| formula | symmetry | case | method | remark | result |
|---|---|---|---|---|---|
| O-vacancy defect in an a-Ga-Zn-O film composition of Ga:Zn = 1:5 (atomic) | - | - | HISS + transition-state theory with r²SCAN prefactors | a learned potential made the glass; not checked against measurements | standard deviation among samples of the activation energy of the defect diffusivity D, charge +2, 100 to 400 °C 0.16 eV |
| amorphous InGaZnO4 of low density (4.75 g/cm³) | - | In atom (bonded to 5 O; 3.20 Å from the defect) at interstitial H (charge +1; as a hydroxyl; nearest metals Ga at 2.4 Å, Ga at 2.6 Å, Zn at 2.7 Å, Zn at 2.9 Å and In at 3.2 Å) | DFT (r2SCAN) | such values missed their lab check, which had only other elements; a learned potential made the glass | nuclear quadrupole interaction constant C_Q(¹¹⁵In) 125 MHz; electric field gradient asymmetry parameter 0.70 |
| α-cristobalite SiO₂(101) terminated by 4.9 non-geminal single silanol groups per nm² | - | reaction O-SiMe3* + ZrCl4 → O-ZrCl3* + SiMe3Cl (inhibitor's displacement; following O-H* + SiMe3(NMe2) → O-SiMe3* + HNMe2; the grafted Si is bonded to one O of the surface), 1.63 nm² surface cell | rev-vdW-DF2//r²SCAN+rVV10 | not checked against measurements; a higher saddle may lie on the way | activation barrier from the adsorbed state 1.67 eV; E_TS relative to separated reactants 0.86 eV; barrier for the back reaction of the adsorbed products 1.47 eV; energetic span of the reaction path, desorption included (largest rise from any state to a later one) 1.67 eV |
| bare Si(100) p(2×2) surface with tilted dimers | - | surface Si atom (bonded to 3 Si, and to N of the adsorbate; 0.5 Å below the adsorbate-free surface's top heavy atom) beside intact adsorbed N2H4, 0.85 nm⁻² coverage | r²SCAN+rVV10 | at best metastable, as a reacted form is lower | smallest bonded Si–Si distance 2.35 Å; max. Si-Si bond distance 2.41 Å; Si–N(ads) bond length 1.94 Å |
| the reaction MoCl3* → MoCl2* + Cl* on Mo(111) | - | - | r²SCAN+rVV10//rev-vdW-DF2 | this method puts whole depositions too far uphill | ΔE_rxn (species adsorbed separately) -0.24 eV |
| pristine m-HfO₂(1̄11) | - | ordered monolayer of the phosphonic acid C11H23O3P (R-PO(OH)2 → RPO3H* + H*, R = undec-10-enyl, H* on a surface anion), packing density 2.29 molecules/nm², 1 per supercell | r²SCAN+rVV10 on rev-vdW-DF2 geometries | this kind of calculation missed its lab check; such changes were mostly too negative; protons moved, so the layer isn't quite the equation's product | ΔWF upon coating (vacuum-level offset, band bending not included) -1.08 eV |
| amorphous In-Ga-Zn oxide (In:Ga:Zn = 1:3:2) | - | O atom (bonded to 1 In, 1 Ga and 2 Zn; 2.54 Å from the defect) at an O vacancy holding one H (charge -1; as H on metal; the missing O was bonded to 1 Ga and 3 Zn; nearest metals Ga at 1.6 Å, Zn at 1.6 Å, Ga at 2.0 Å, Ga at 3.2 Å and Ga at 3.3 Å) | DFT (r2SCAN) | such values missed their lab check; a learned potential made the glass; it may ionize in a larger cell; metals trap two of the electrons, and in HSE06 such forms are almost never as stable as charge +1; the sign means little, as η is near 1 | ¹⁷O QCC (C_Q) -3.29 MHz; electric field gradient asymmetry parameter 0.99 |
| BN | F-43m | vacancy of B, charge -3, atom: N with 3 B at 1.46 Å, 1.7 Å from the defect | HSE06 ΔSCF on r²SCAN geometries | such values missed their lab check | ΔBE(N 1s) vs. defect-free bulk -4.37 eV |